Computed values

Task: estimate the LAK ΔSCF on r2SCAN geometries result for the O atom (of those within 4 Å) whose 1s level changes most at an O vacancy (charge 0) in underdense amorphous InGaZnO4 of density 4.75 g/cm³ (remark: not checked against measurements; a learned potential made the glass; some sites aren't minima in HSE06; some sites include a lasting rearrangement of the glass).
Answer: avg. ΔBE(O 1s) (6 sites bonded to 1 In + 1 Ga + 1 Zn, vs. mean O BE of the defect-free film) -0.32 eV